{"compound": "Ge3Si3N8", "space_group": "P-6, #174", "system": "neutral Si-on-N antisite (next to 2 Ge and 1 Si), 28 atoms/cell", "method": "DFT (PBEsol)", "remark": "doubtful", "net spin moment of the cell [μB]": 0.333, "largest spin moment on one atom [μB]": 0.039}
{"compound": "Ta3VO10", "space_group": "Amm2, #38", "system": "N replacing O (site 2 of 6), 10% N-doped", "method": "DFT (PBE)", "net spin moment of the cell [μB]": 1, "largest spin moment on one atom [μB]": 0.248}
{"compound": "half-Heusler ZrCoBi", "system": "Fe replacing Co, 25% Fe-doped", "method": "DFT (r2SCAN)", "net spin moment of the cell [μB]": 1, "largest spin moment on one atom [μB]": 1.811}
{"compound": "K2Be2AsP", "space_group": "P-6m2", "system": "Ge substituting for As, 1 in 4", "method": "hybrid DFT (HSE06)", "remark": "doubtful", "net spin moment of the cell [μB]": 0.000, "largest spin moment on one atom [μB]": 0.000}
{"compound": "Al3NO3", "space_group": "R-3m, #166", "system": "neutral N self-interstitial, 28 atoms/cell", "method": "revPBE+D3", "net spin moment of the cell [μB]": 1, "largest spin moment on one atom [μB]": 0.626}
{"compound": "NaSrAs", "space_group": "P-62m, #189", "system": "neutral Na vacancy defect, 27 atoms/cell", "method": "PBE+D3(BJ)", "remark": "doubtful: the moment doesn't fit the electron count, so bands are partly filled on this k-mesh", "net spin moment of the cell [μB]": 0.768, "largest spin moment on one atom [μB]": 0.181}
{"compound": "NaReO4 (sodium perrhenate)", "space_group": "I41/a, #88", "system": "N replacing O, 6.25% N-doped", "method": "DFT (PBEsol)", "net spin moment of the cell [μB]": 1, "largest spin moment on one atom [μB]": 0.453}
{"compound": "W2Mo2SSe7", "space_group": "Cm", "system": "V substituting for Mo (site 2 of 2), 25% V", "method": "r2SCAN+D3(BJ)", "remark": "doubtful: the moment doesn't fit the electron count, so bands are partly filled on this k-mesh", "net spin moment of the cell [μB]": 0.691, "largest spin moment on one atom [μB]": 0.409}
{"compound": "InAlS3", "space_group": "R-3, #148", "system": "Hg replacing Al, 1 out of 6", "method": "DFT (PBEsol)", "remark": "doubtful", "net spin moment of the cell [μB]": 0.000, "largest spin moment on one atom [μB]": 0.000}
{"compound": "alpha-copper(I) tetrachloroaluminate", "system": "Si replacing Al, 1 out of 4", "method": "DFT (LDA)", "net spin moment of the cell [μB]": 1, "largest spin moment on one atom [μB]": 0.483}
{"compound": "In4AsP3", "space_group": "P-43m", "system": "neutral P vacancy, 32-atom cell", "method": "PBEsol+D3", "remark": "doubtful: the moment doesn't fit the electron count, so bands are partly filled on this k-mesh", "net spin moment of the cell [μB]": 0.779, "largest spin moment on one atom [μB]": 0.029}
{"compound": "HfTi2VO8", "space_group": "Pm, #6", "system": "neutral Hf-on-Ti antisite (site 2 of 2), 24 atoms/cell", "method": "WC", "net spin moment of the cell [μB]": 2, "largest spin moment on one atom [μB]": 0.965}
{"compound": "Mg2PCl", "space_group": "P-6m2, #187", "system": "S replacing Cl, 1 out of 8", "method": "DFT (PBEsol)", "remark": "doubtful", "net spin moment of the cell [μB]": 0.326, "largest spin moment on one atom [μB]": 0.019}
{"compound": "CdHgS2", "space_group": "R3m, #160", "system": "neutral Cd vacancy defect, 28 atoms/cell", "method": "DFT (r2SCAN)", "remark": "doubtful: the moment doesn't fit the electron count, so bands are partly filled on this k-mesh", "net spin moment of the cell [μB]": 0.777, "largest spin moment on one atom [μB]": 0.099}
{"compound": "CsRbIn2Te4", "space_group": "C2, #5", "system": "As replacing Te (site 2 of 2), 1 out of 16", "method": "DFT (PBE)", "net spin moment of the cell [μB]": 1, "largest spin moment on one atom [μB]": 0.747}
{"compound": "SnSi4C5", "space_group": "R3m, #160", "system": "Ga replacing Si (site 2 of 4), 1 out of 12", "method": "PBE0", "remark": "doubtful", "net spin moment of the cell [μB]": 0.107, "largest spin moment on one atom [μB]": 0.010}